Relaxed structures from a DFT study of CH2N(CH)CH2CH2N adsorbed on Co/Si-terminated CoSi2(110)

They can include metastable forms and reference structures, such as a clean host or a free molecule. Learned potentials proposed many of the starting structures, and made any amorphous part.

A slab (C4Co30H7N2Si60), relaxed in rev-vdW-DF2 with the first 54 atoms held:
103
Lattice="11.3475 0 0 -3.7825 10.6985 0 0 0 25" pbc="T T F"
Co 0 0 6
Si 6.935 0.446 6
Si 9.456 1.337 6
Co 5.043 1.783 6
Si 0.63 2.229 6
Si 3.152 3.12 6
Co -1.261 3.566 6
Si 5.674 4.012 6
Si 8.195 4.904 6
Co 3.783 5.349 6
Si -0.63 5.795 6
Si 1.891 6.687 6
Co -2.522 7.132 6
Si 4.413 7.578 6
Si 6.935 8.47 6
Co 2.522 8.915 6
Si -1.891 9.361 6
Si 0.63 10.253 6
Si 1.261 0.446 7.891
Co 8.195 0.892 7.891
Si 3.783 1.337 7.891
Si 6.304 2.229 7.891
Co 1.891 2.675 7.891
Si 8.826 3.12 7.891
Si 0 4.012 7.891
Co 6.935 4.458 7.891
Si 2.522 4.904 7.891
Si 5.043 5.795 7.891
Co 0.63 6.241 7.891
Si 7.565 6.687 7.891
Si -1.261 7.578 7.891
Co 5.674 8.024 7.891
Si 1.261 8.47 7.891
Si 3.782 9.361 7.891
Co -0.63 9.807 7.891
Si 6.304 10.253 7.891
Co 0 0 9.783
Si 6.935 0.446 9.783
Si 9.456 1.337 9.783
Co 5.043 1.783 9.783
Si 0.63 2.229 9.783
Si 3.152 3.12 9.783
Co -1.261 3.566 9.783
Si 5.674 4.012 9.783
Si 8.195 4.904 9.783
Co 3.783 5.349 9.783
Si -0.63 5.795 9.783
Si 1.891 6.687 9.783
Co -2.522 7.132 9.783
Si 4.413 7.578 9.783
Si 6.935 8.47 9.783
Co 2.522 8.915 9.783
Si -1.891 9.361 9.783
Si 0.63 10.253 9.783
Co 8.188 0.892 11.61
Co 1.899 2.658 11.649
Co 6.96 4.47 11.634
Co 5.64 8.025 11.64
Co -0.632 9.814 11.639
Si 1.239 0.452 11.698
Si 3.803 1.336 11.707
Si 6.309 2.231 11.675
Si 8.824 3.116 11.67
Si 0.012 3.989 11.674
Si 2.536 4.868 11.663
Si 5.06 5.794 11.663
Si 7.552 6.714 11.692
Si -1.278 7.579 11.717
Si 1.26 8.486 11.72
Si 3.751 9.374 11.711
Si 6.281 10.245 11.66
Co 0.64 6.244 11.757
Co 11.235 0.006 13.521
Si 0.593 2.226 13.51
Si 3.207 3.111 13.515
Co 10.062 3.547 13.515
Si 5.715 4.006 13.526
Co 3.847 5.324 13.501
Si -0.711 5.772 13.525
Si 2.003 6.647 13.526
Si 4.393 7.586 13.545
Si -1.97 9.412 13.459
Si 7.008 0.484 13.573
Si 9.379 1.338 13.557
Co 5.117 1.79 13.558
Si 8.192 4.902 13.555
Co 8.711 7.185 13.579
Si 6.834 8.489 13.591
Co 2.482 9.017 13.618
Si 0.544 10.292 13.574
N -0.78 9.876 14.664
C 1.507 7.568 15.045
C -0.797 6.707 15.244
H -1.782 7.285 15.318
N 0.281 7.582 15.644
H 2.301 7.931 15.721
H -0.94 5.912 16.004
C -0.891 9.742 16.102
H -1.948 9.545 16.352
H -0.615 10.682 16.612
C 0.004 8.595 16.657
H 0.973 8.999 16.98
H -0.483 8.126 17.529

A slab (C4Co30H7N2Si60), relaxed in rev-vdW-DF2 with the first 54 atoms held:
103
Lattice="11.3475 0 0 -3.7825 10.6985 0 0 0 25" pbc="T T F"
Co 0 0 6
Si 6.935 0.446 6
Si 9.456 1.337 6
Co 5.043 1.783 6
Si 0.63 2.229 6
Si 3.152 3.12 6
Co -1.261 3.566 6
Si 5.674 4.012 6
Si 8.195 4.904 6
Co 3.783 5.349 6
Si -0.63 5.795 6
Si 1.891 6.687 6
Co -2.522 7.132 6
Si 4.413 7.578 6
Si 6.935 8.47 6
Co 2.522 8.915 6
Si -1.891 9.361 6
Si 0.63 10.253 6
Si 1.261 0.446 7.891
Co 8.195 0.892 7.891
Si 3.783 1.337 7.891
Si 6.304 2.229 7.891
Co 1.891 2.675 7.891
Si 8.826 3.12 7.891
Si 0 4.012 7.891
Co 6.935 4.458 7.891
Si 2.522 4.904 7.891
Si 5.043 5.795 7.891
Co 0.63 6.241 7.891
Si 7.565 6.687 7.891
Si -1.261 7.578 7.891
Co 5.674 8.024 7.891
Si 1.261 8.47 7.891
Si 3.782 9.361 7.891
Co -0.63 9.807 7.891
Si 6.304 10.253 7.891
Co 0 0 9.783
Si 6.935 0.446 9.783
Si 9.456 1.337 9.783
Co 5.043 1.783 9.783
Si 0.63 2.229 9.783
Si 3.152 3.12 9.783
Co -1.261 3.566 9.783
Si 5.674 4.012 9.783
Si 8.195 4.904 9.783
Co 3.783 5.349 9.783
Si -0.63 5.795 9.783
Si 1.891 6.687 9.783
Co -2.522 7.132 9.783
Si 4.413 7.578 9.783
Si 6.935 8.47 9.783
Co 2.522 8.915 9.783
Si -1.891 9.361 9.783
Si 0.63 10.253 9.783
Co 8.174 0.913 11.616
Si 8.784 3.138 11.642
Co 6.899 4.44 11.605
Co 0.676 6.255 11.594
Si 7.541 6.624 11.62
Si 6.256 10.251 11.632
Si 1.232 0.441 11.717
Si 3.741 1.347 11.692
Si 6.26 2.217 11.71
Co 1.855 2.694 11.675
Si -0.018 4.065 11.689
Si 2.524 4.887 11.704
Si 5.012 5.769 11.707
Si -1.221 7.521 11.663
Si 1.288 8.468 11.69
Si 3.784 9.377 11.702
Co -0.658 9.781 11.723
Co 5.697 8.014 11.75
Si 0.427 2.265 13.447
Si -2 9.153 13.438
Si 0.749 10.295 13.421
Co 11.147 0.066 13.505
Co 9.903 3.805 13.507
Co 8.844 6.835 13.468
Si 4.363 7.501 13.515
Si 6.975 0.485 13.569
Si 9.331 1.525 13.56
Co 5.011 1.796 13.573
Si 5.653 4.005 13.565
Co 3.751 5.274 13.564
Si -0.421 5.869 13.594
Si 1.883 6.671 13.579
Co 2.549 8.918 13.573
Si 2.974 2.941 13.703
Si 7.865 4.787 13.72
Si 7.016 8.323 13.701
N 1.616 2.417 14.731
C 6.896 9.645 15.059
C -1.97 9.757 15.271
N -3.294 10.409 15.39
H -1.192 10.517 15.415
H 6.001 9.882 15.645
H -1.847 8.966 16.031
C 1.496 1.942 16.104
C 0.423 0.842 16.341
H 10.759 1.27 16.256
H 2.483 1.588 16.449
H 1.213 2.771 16.781
H 0.56 0.467 17.372

A slab (C4Co30H7N2Si60), relaxed in rev-vdW-DF2 with the first 54 atoms held:
103
Lattice="11.3475 0 0 -3.7825 10.6985 0 0 0 25" pbc="T T F"
Co 0 0 6
Si 6.935 0.446 6
Si 9.456 1.337 6
Co 5.043 1.783 6
Si 0.63 2.229 6
Si 3.152 3.12 6
Co -1.261 3.566 6
Si 5.674 4.012 6
Si 8.195 4.904 6
Co 3.783 5.349 6
Si -0.63 5.795 6
Si 1.891 6.687 6
Co -2.522 7.132 6
Si 4.413 7.578 6
Si 6.935 8.47 6
Co 2.522 8.915 6
Si -1.891 9.361 6
Si 0.63 10.253 6
Si 1.261 0.446 7.891
Co 8.195 0.892 7.891
Si 3.783 1.337 7.891
Si 6.304 2.229 7.891
Co 1.891 2.675 7.891
Si 8.826 3.12 7.891
Si 0 4.012 7.891
Co 6.935 4.458 7.891
Si 2.522 4.904 7.891
Si 5.043 5.795 7.891
Co 0.63 6.241 7.891
Si 7.565 6.687 7.891
Si -1.261 7.578 7.891
Co 5.674 8.024 7.891
Si 1.261 8.47 7.891
Si 3.782 9.361 7.891
Co -0.63 9.807 7.891
Si 6.304 10.253 7.891
Co 0 0 9.783
Si 6.935 0.446 9.783
Si 9.456 1.337 9.783
Co 5.043 1.783 9.783
Si 0.63 2.229 9.783
Si 3.152 3.12 9.783
Co -1.261 3.566 9.783
Si 5.674 4.012 9.783
Si 8.195 4.904 9.783
Co 3.783 5.349 9.783
Si -0.63 5.795 9.783
Si 1.891 6.687 9.783
Co -2.522 7.132 9.783
Si 4.413 7.578 9.783
Si 6.935 8.47 9.783
Co 2.522 8.915 9.783
Si -1.891 9.361 9.783
Si 0.63 10.253 9.783
Co 8.211 0.887 11.641
Si 3.752 1.284 11.603
Co 0.589 6.231 11.598
Si 1.233 8.459 11.646
Co -0.657 9.784 11.611
Si 1.244 0.429 11.703
Si 6.326 2.202 11.659
Si 8.832 3.108 11.685
Si -0.015 4.008 11.709
Co 6.919 4.458 11.727
Si 2.487 4.919 11.657
Si 5.017 5.811 11.715
Si 7.557 6.709 11.702
Si -1.288 7.568 11.699
Co 5.682 8.052 11.662
Si 3.768 9.371 11.69
Si 6.319 10.249 11.719
Co 1.915 2.683 11.756
Co 4.968 1.704 13.428
Si 8.324 4.964 13.429
Si 4.347 7.605 13.446
Si 6.867 0.412 13.492
Si 9.456 1.309 13.54
Si 0.586 2.176 13.524
Si 5.565 3.912 13.451
Co 3.597 5.487 13.546
Si 1.698 6.75 13.54
Co 2.426 8.894 13.517
Co 10.082 3.546 13.577
Si -0.593 5.808 13.581
Co -2.497 7.167 13.571
Si -1.834 9.387 13.568
Si 0.563 10.214 13.562
Co -3.765 10.649 13.584
Si 3.183 3.106 13.737
Si 6.843 8.355 13.677
N 5.519 7.805 14.731
C 3.106 4.422 15.113
C 5.606 4.511 15.285
N 4.286 5.171 15.414
H 6.387 5.266 15.438
H 2.231 4.67 15.723
H 5.727 3.71 16.035
C 5.366 7.374 16.115
H 3.257 6.781 16.252
C 4.25 6.317 16.355
H 6.332 6.993 16.489
H 5.1 8.229 16.765
H 4.362 5.947 17.39

A slab (C4Co30H7N2Si60), relaxed in rev-vdW-DF2 with the first 54 atoms held:
103
Lattice="11.3475 0 0 -3.7825 10.6985 0 0 0 25" pbc="T T F"
Co 0 0 6
Si 6.935 0.446 6
Si 9.456 1.337 6
Co 5.043 1.783 6
Si 0.63 2.229 6
Si 3.152 3.12 6
Co -1.261 3.566 6
Si 5.674 4.012 6
Si 8.195 4.904 6
Co 3.783 5.349 6
Si -0.63 5.795 6
Si 1.891 6.687 6
Co -2.522 7.132 6
Si 4.413 7.578 6
Si 6.935 8.47 6
Co 2.522 8.915 6
Si -1.891 9.361 6
Si 0.63 10.253 6
Si 1.261 0.446 7.891
Co 8.195 0.892 7.891
Si 3.783 1.337 7.891
Si 6.304 2.229 7.891
Co 1.891 2.675 7.891
Si 8.826 3.12 7.891
Si 0 4.012 7.891
Co 6.935 4.458 7.891
Si 2.522 4.904 7.891
Si 5.043 5.795 7.891
Co 0.63 6.241 7.891
Si 7.565 6.687 7.891
Si -1.261 7.578 7.891
Co 5.674 8.024 7.891
Si 1.261 8.47 7.891
Si 3.782 9.361 7.891
Co -0.63 9.807 7.891
Si 6.304 10.253 7.891
Co 0 0 9.783
Si 6.935 0.446 9.783
Si 9.456 1.337 9.783
Co 5.043 1.783 9.783
Si 0.63 2.229 9.783
Si 3.152 3.12 9.783
Co -1.261 3.566 9.783
Si 5.674 4.012 9.783
Si 8.195 4.904 9.783
Co 3.783 5.349 9.783
Si -0.63 5.795 9.783
Si 1.891 6.687 9.783
Co -2.522 7.132 9.783
Si 4.413 7.578 9.783
Si 6.935 8.47 9.783
Co 2.522 8.915 9.783
Si -1.891 9.361 9.783
Si 0.63 10.253 9.783
Si 6.336 2.233 11.624
Co 6.903 4.469 11.646
Co 0.607 6.226 11.598
Co 5.703 8.044 11.606
Co -0.611 9.808 11.648
Si 1.283 0.451 11.747
Co 8.195 0.877 11.664
Si 3.791 1.35 11.724
Co 1.901 2.693 11.656
Si 8.797 3.123 11.663
Si -0.021 4.015 11.702
Si 2.512 4.922 11.725
Si 5.038 5.832 11.68
Si 7.574 6.698 11.69
Si -1.261 7.587 11.702
Si 1.271 8.424 11.696
Si 3.812 9.347 11.668
Si 6.345 10.266 11.728
Si 0.797 10.218 13.445
Si 9.466 1.335 13.529
Co 5.21 1.807 13.486
Si 0.572 2.307 13.496
Co 9.982 3.581 13.52
Co 3.757 5.56 13.55
Co 8.808 7.145 13.537
Co 2.678 8.689 13.518
Si 6.974 0.28 13.63
Si 3.245 3.14 13.562
Si 5.6 4.114 13.6
Si 8.131 4.928 13.551
Si -0.642 5.805 13.558
Si 1.687 6.585 13.615
Si 6.95 8.492 13.577
Si -1.767 9.386 13.612
Co 0.079 0.008 13.682
Si 4.704 7.652 13.661
N -0.401 9.812 14.663
C 1.866 2.6 14.913
H 1.681 3.493 15.538
C 0.878 0.487 15.562
N 1.961 1.376 15.66
H 4.025 1.532 15.804
H -0.082 0.946 15.854
C -0.291 10.158 16.071
H -2.746 10.279 16.153
C 3.207 0.953 16.282
H 0.734 9.956 16.43
H -0.959 9.523 16.675
H 3.22 1.2 17.363

A slab (C4Co30H7N2Si60), relaxed in rev-vdW-DF2 with the first 54 atoms held:
103
Lattice="11.3475 0 0 -3.7825 10.6985 0 0 0 25" pbc="T T F"
Co 0 0 6
Si 6.935 0.446 6
Si 9.456 1.337 6
Co 5.043 1.783 6
Si 0.63 2.229 6
Si 3.152 3.12 6
Co -1.261 3.566 6
Si 5.674 4.012 6
Si 8.195 4.904 6
Co 3.783 5.349 6
Si -0.63 5.795 6
Si 1.891 6.687 6
Co -2.522 7.132 6
Si 4.413 7.578 6
Si 6.935 8.47 6
Co 2.522 8.915 6
Si -1.891 9.361 6
Si 0.63 10.253 6
Si 1.261 0.446 7.891
Co 8.195 0.892 7.891
Si 3.783 1.337 7.891
Si 6.304 2.229 7.891
Co 1.891 2.675 7.891
Si 8.826 3.12 7.891
Si 0 4.012 7.891
Co 6.935 4.458 7.891
Si 2.522 4.904 7.891
Si 5.043 5.795 7.891
Co 0.63 6.241 7.891
Si 7.565 6.687 7.891
Si -1.261 7.578 7.891
Co 5.674 8.024 7.891
Si 1.261 8.47 7.891
Si 3.782 9.361 7.891
Co -0.63 9.807 7.891
Si 6.304 10.253 7.891
Co 0 0 9.783
Si 6.935 0.446 9.783
Si 9.456 1.337 9.783
Co 5.043 1.783 9.783
Si 0.63 2.229 9.783
Si 3.152 3.12 9.783
Co -1.261 3.566 9.783
Si 5.674 4.012 9.783
Si 8.195 4.904 9.783
Co 3.783 5.349 9.783
Si -0.63 5.795 9.783
Si 1.891 6.687 9.783
Co -2.522 7.132 9.783
Si 4.413 7.578 9.783
Si 6.935 8.47 9.783
Co 2.522 8.915 9.783
Si -1.891 9.361 9.783
Si 0.63 10.253 9.783
Co 8.182 0.91 11.616
Co 1.89 2.68 11.637
Co 6.927 4.451 11.61
Co 5.678 8.023 11.632
Si 1.256 0.453 11.702
Si 3.776 1.352 11.684
Si 6.291 2.236 11.685
Si 8.824 3.134 11.672
Si -0.003 4.018 11.703
Si 2.524 4.912 11.715
Si 5.051 5.801 11.683
Co 0.622 6.252 11.668
Si 7.566 6.675 11.69
Si 1.281 8.456 11.694
Si 3.81 9.37 11.653
Co -0.643 9.79 11.743
Si 6.285 10.254 11.656
Si -1.296 7.56 11.76
Si 0.814 10.301 13.381
Co 11.272 0.011 13.495
Si 9.424 1.357 13.532
Si 0.589 2.233 13.529
Si 3.156 3.126 13.514
Co 10.036 3.572 13.538
Co 3.859 5.348 13.54
Si 1.939 6.719 13.531
Co 2.637 8.958 13.515
Si 6.995 0.499 13.57
Co 5.055 1.812 13.557
Si 5.735 4.025 13.557
Si 8.117 4.822 13.564
Si -0.573 5.784 13.589
Si 4.478 7.573 13.607
Si 6.928 8.459 13.552
Si -1.982 9.334 13.614
Co 8.748 7.04 13.651
N 0.717 6.283 14.714
C -1.857 7.004 15.36
C -1.381 9.348 15.488
H -0.499 9.973 15.688
H -1.758 6.062 15.928
N -1.16 7.983 15.944
H -2.225 9.786 16.051
C 0.731 6.367 16.168
H 1.773 6.357 16.532
H 0.243 5.471 16.59
H 0.741 8.503 16.596
C 0.056 7.65 16.714
H -0.165 7.536 17.79
